Calculated properties

formula  system  theory  remark  Bader charge of O (ground state) [e]  Bader charge of O (with the core hole, counting its charge) [e]
hydroxyl-terminated α-Al₂O₃(0001) at a bridging OH coverage of 15.3 nm⁻²  surface O atom (bonded to H and 2 Al, and to Hf of the adsorbate; level with the adsorbate-free surface's top heavy atom) beside the adsorbed product of the step O-H* + O-Hf(OH)3* → (O)2Hf(OH)2* + H2O (earlier: HfCl4 binds at O-H and loses Cl as HCl, then H2O replaces the grafted group's Cl with OH, releasing HCl (three times)), θ = 0.73 nm⁻²  r2SCAN on r2SCAN+rVV10 geometries  the product may have lower forms  -1.46  -1.08
hydroxyl-terminated monoclinic HfO₂ (1̄11) (terminal OH: 2.3 nm⁻², bridging OH: 2.3 nm⁻², H₂O: 2.3 nm⁻²)  surface O atom (bonded to H and Hf, and to Hf of the adsorbate; accepting an H bond from O; 0.3 Å below the adsorbate-free surface's top heavy atom) beside intact adsorbed Hf(NEtMe)4, θ = 0.76 nm⁻²  r2SCAN on r2SCAN+rVV10 geometries  at best metastable, as a reacted form is lower; a bond of the surface opens  -1.33  -0.85